compound  space group  system  method  result
monoclinic Cu27Pb2Sn24Sb4  C2/m  -  r2SCAN  total magnetic moment per atom 0.00 μB per atom
AgAuSc2O4  Pbcm  (010) surface  r2SCAN+rVV10  specific surface energy 1.08 J m⁻²
orthorhombic vanadium pentoxide  Pnma  -  r2SCAN+U+rVV10  total magnetic moment per atom 0.00 μB per atom
orthorhombic Ni9Al6Si10  Imm2  -  PBEsol  formation energy -0.55 eV/atom
monoclinic NaLi2TaSi4O12  C2  -  HSE06  calculated energy gap 6.18 eV
rhombohedral Cu31AuO48  R3  -  r2SCAN+U  calculated energy gap 0.11 eV
hexagonal Ni2W3O8  P6_3mc  -  r2SCAN+U  crystallographic density Dx 9.21 g/cm3; E_hull (compound itself excluded from the hull) 129 meV/atom
hexagonal Pr3Y2Pt3  P6_3/mcm  -  r2SCAN  crystallographic density Dx 9.54 g/cm3; E_hull (compound itself excluded from the hull) 44 meV/atom; DOS(EF) 1.02 per eV per atom